Calculated properties

Q: What does PBE+D3(BJ) give for a two-dimensional (2D) nanosheet of β-HfNBr (2 layers)?
A: The mean distance to the nearest neighbour is 2.371 Å, the height between the outermost atoms is 16.30 Å and the mean spacing of the layers is 9.758 Å.

Q: What does AM05 give for a neutral Ta-on-Cr antisite in TaMo2CrN4 in P3m1 (32-atom cell) (remark: doubtful: a missing or small moment may come from starting with too little spin, or none)?
A: The density of states within about 0.4 eV of the Fermi level is 0.366 states/eV per atom.

Task: estimate the DFT (PBE) result for the (110) surface of zinc-blende ZnS in F-43m (9.5 Å film) (remark: doubtful: it includes the strain energy of another functional's geometry).
Answer: surface energy 0.4 J/m2

Task: estimate the DFT (PBEsol) result for a sheet of Ta4Se5S3.
Answer: work function 5.6 eV